Simulation summary

formula; symmetry; system; method; remark; result
adsorbate-free Cu(111); -; one impact of a neutral 25 eV Xe atom, 0° off normal, aimed 0.1 Å from the uppermost Cu, initial line of flight 0.10 Å from top Cu and 1.36 Å from Cu at depth 2.1 Å, T_sub = 0 K, depth w.r.t. the uppermost host atom (+ below, − above); r²SCAN molecular dynamics; one trajectory, not a mean; "distance from the projectile to the nearest atom at 1.3 fs 4.38 Å; distance from the projectile to the nearest atom at 11.6 fs 3.75 Å; distance from the projectile to the nearest atom at 22.3 fs 3.10 Å; distance from the projectile to the nearest atom at 33 fs 2.45 Å; distance from the projectile to the nearest atom at 44.2 fs 1.86 Å; distance from the projectile to the nearest atom at 49.4 fs 1.72 Å"
amorphous Ta₃₉Al₁₄N₄₇ with one added Sb atom; -; initially placed in the largest voids and relaxed, averaged over sites; r2SCAN meta-GGA; "this method missed its lab check; a learned potential made the glass; other atoms move most in some hops; single hops understate the barrier to diffusion"; "min E_m (single hop) 2.42 eV; solution energy at the saddle point of the lowest-barrier hop, relative to bulk Sb 4.99 eV"
a-InGaZnO (In:Ga:Zn = 1:1:4); -; O atom (bonded to 4 Zn at 1.93 to 2.05 Å), quenched, defect-free, sample ID 6; HSE06 on r²SCAN geometries; "such values missed their lab check; a learned potential made the glass"; ¹⁷O C_Q 3.78 MHz
reaction Ru(Me-amd)2(CO)2* → Ru(Me-amd)2(CO)* + CO* on Ru(10-15) precovered with 11.8 H per nm²; -; 1.69 nm² cell, Me-amd: N,N'-dimethylacetamidinate; RPBE//rev-vdW-DF2; "any barrier to entering the layer is left out; DFT didn't follow the whole path"; saddle-point energy with respect to the gaseous reactant 0.48 eV
missing In atom near the Al₂O₃/InP(001) interface, In-terminated on the InP side; -; interface 1, upper (001) surface of InP, cation-terminated, adjoining Al₂O₃: site 3.5 Å within InP, bonded to 4 P; HSE06 hybrid DFT; "one site in one model; the defect moves or rebonds away from this site"; "net spin polarization N↑ − N↓ in charge state 0 1 Bohr magnetons; R_min(P-P) across the vacancy (charge 0) 2.23 Å; Hirshfeld spin population of the most spin-polarized atom, P, charge state 0 0.44 Bohr magnetons"
orthorhombic Hf0.5Zr0.5O2(100) on amorphous SiO2; -; "O atom (bonded to 2 Si at 1.70 to 1.75 Å, 1 Zr at 2.33 Å and 1 Hf at 2.59 Å; 2.3 Å from the defect's centre; 0.2 Å into the amorphous SiO2 from the interface) at an O vacancy (charge 0; 0.4 Å into the orthorhombic Hf0.5Zr0.5O2 from the interface) in a stack"; HSE06 ΔSCF; "atoms' shifts narrowly missed their lab check; one small model of the interface; the alloy is an ordered stand-in"; O 1s chemical shift relative to the same atom in the absence of the defect -0.47 eV
amorphous Ga-Zn oxide (Ga:Zn = 5:1); -; "O atom (bonded to 2 Ga and 1 Zn; 3.33 Å from the defect) at an O vacancy holding one H (charge -1; as H on metal; the missing O was bonded to 3 Ga; nearest metals Ga at 1.9 Å, Ga at 2.0 Å, Ga at 2.5 Å, Ga at 2.9 Å and Zn at 3.0 Å)"; HSE06 on r²SCAN geometries; "such values missed their lab check; a learned potential made the glass; metals trap two of the electrons; includes a lasting rearrangement of the glass"; ¹⁷O C_Q 5.84 MHz
the gas-phase ligand exchange Ni(CH2CHCH2)Cp + SiCl4 → NiCpCl + SiCl3CH2CHCH2; -; -; ωB97X-D3(BJ); -; "ΔS‡ (298 K, 1 bar, singlet path, vs. separated reactants) -170.5 J/(mol K); zero-point energy of the singlet transition state relative to the separated reactants 1.9 kJ mol⁻¹"
SiH₃N(CH₃)₂* → SiH₂N(CH₃)₂* + H* on W-precovered, Si-terminated tetragonal WSi₂(112) (18.5 W/nm²); -; surface cell area 1.24 nm²; RPBE//rev-vdW-DF2; "the saddle has no imaginary mode on a rigid slab; the layer is metastable"; saddle-point energy with respect to the gaseous reactant -2.56 eV
clean TiN(100) surface; -; "C atom (bonded to 2 H, O and C; one of 4 alike) of intact adsorbed Si(OEt)4, coverage = 0.86/nm2"; r²SCAN on r²SCAN+rVV10 geometries; the hole is probably overscreened in this small cell; "q_Bader(C) with the core hole (hole charge included) -0.57 e; extra electrons in the adsorbate's Bader volumes with the core hole relative to the ground state (overestimate of charge transfer) 0.53"
saddle point for the gas-phase SiHI₂CH₃ + Al(CH₃)₃ → SiI₂(CH₃)₂ + AlH(CH₃)₂ ligand-exchange reaction; -; reaction path with 2S+1 = 1; ωB97X-D3(BJ); -; "absolute value of the imaginary frequency 63 cm-1; r_Si–Al (extra reactant–reactant bond) 2.58 Å; bond order (Mayer) of the additional Si···Al bonding interaction between the reactants 0.30; net Hirshfeld charge on the first reactant moiety -0.16 e"
ordered Ga₀.₂₅Al₀.₇₅P; No. 215; Re at the Al position, ordered alloy; r²SCAN with HSE06 band edges; -; "maximum stable charge state 2 e; minimum stable charge state -1 e"